First-principles data

SnGeO2F4 (P-1), (001) surface by band alignment in G0W0 (on r²SCAN's bands) => ionisation energy by G0W0 12.45 eV, electron affinity by G0W0 at the most stable face 6.46 eV
(1 0 3) tetragonal MoBe2 surface (No. 139) by DFT (r2SCAN) => surface energy 2.21 J/m²
(0 1 0) orthorhombic Sc2Zr2Ge3Se surface (No. 63) by DFT (r2SCAN) => surface energy 0.37 J/m²
tetragonal Hf4MnOs2Ir (No. 123), oxygen at an interstitial site (O_i) by DFT (r2SCAN) => binding energy of one added O atom 3.08 eV, volume that one added O atom takes up 5.8 Å³, change of the cell's net moment with one O atom added 0.00 μB
(1 1 0) orthorhombic Ac2IrN3 surface (No. 71) by r²SCAN+rVV10 => surface energy 1.36 J/m²
tetragonal Cu2InBSe4 (No. 82), compare: mixture by BEEF-vdW => formation energy in BEEF-vdW -0.238 eV per atom, spread of the formation energy over BEEF-vdW's ensemble 0.059 eV per atom, spread of the energy above the mixture of its competing phases 11 meV per atom, share of the ensemble in which it lies below the mixture of its competing phases 0.00 %
Nd2ThPt2 (Pnnm) by DFT (r2SCAN) => formation energy -0.99 eV per atom
monoclinic TlV5S10 (No. 8) by DFT (r2SCAN) => density 3.52 g/cm³, energy above competing phases 21 meV/atom, cohesive energy 4.45 eV/atom
pure-silica chabazite (SiO2) (R-3m) by r²SCAN+rVV10 => net magnetic moment 0.00 μB per atom
triclinic Lu2MnRhO6 (No. 2) by hybrid DFT (HSE06) => calculated least direct gap 2.37 eV, density 9.16 g/cm³, energy above competing phases 38 meV/atom
tetragonal NbMnSb (No. 129) by DFT (r2SCAN) => formation energy -0.25 eV per atom
orthorhombic Sr2(CN2)F2 (No. 64) by r²SCAN+rVV10 => net magnetic moment 0.00 μB per atom